We ran r²SCAN+rVV10//rev-vdW-DF2 on NHN* → NH* + N* on Pt(111) (remark: not checked against measurements) and found that its energy of reaction with all species adsorbed separately is -0.96 eV.
When the Al(N(CH3)2)2F* → Al(N(CH3)2)2* + F* step on Al-terminated ZrAl3(110) in the D0₂₃ (tI16) structure is calculated with RPBE//rev-vdW-DF2 (remark: this method puts whole depositions too far uphill), the energy of reaction with all species adsorbed separately is 0.23 eV.
We ran optB88-vdW//rev-vdW-DF2 on the reaction AlH(CH3)2Cl* + NiCl* → Al(CH3)2Cl* + NiHCl* on the Al-terminated Ni2Al3(10-11) surface (remark: this method puts whole depositions too far uphill) and found that its energy of reaction with all species adsorbed separately is 0.06 eV.
When the surface reaction AlClI2* → AlClI* + I* over η2-CuAl(001) (Al/Cu termination, b < c < a setting) is calculated with rev-vdW-DF2 (remark: this method puts whole depositions too far uphill), the energy of reaction with all species adsorbed separately is -0.02 eV.